## AlSiTe3 (P-31m, No. 162)
optPBE-vdW results
formation energy from the elements: -0.27 eV atom⁻¹

## CuHgGaTe3 (Cm, No. 8)
vdW-DF-cx results
volume per atom: 30.3 A^3/atom

## Ba2SrMgS4 (Cmmm, No. 65)
PET-OMat-S (machine-learned potential) results
formation energy from the elements: -1.76 eV atom⁻¹

## Y4SbAs3 (Pm-3m)
GGA-PBEsol results
formation energy from the elements: -1.46 eV atom⁻¹

## Li6PO5I (F-43m, No. 216), on the lattice of Li6PO5Br
HSE results
calculated band-gap energy: 7.18 eV

## RuCo2Ga (Fm-3m, No. 225)
WC results
net magnetic moment μ: 1.05 Bohr magnetons per atom

## Mg2GeO4 (Fd-3m)
mBJ results
calculated smallest valence-to-conduction band gap at the same k-point: 5.572 eV
experiment: Mg2GeO4 (spinel, Fd-3m): optical gap 5.1 eV (film, spectroscopic ellipsometry)

## Cs2N3I (P4/mbm, No. 127)
rMS-RPBEl results
electron band mass: 0.77 mₑ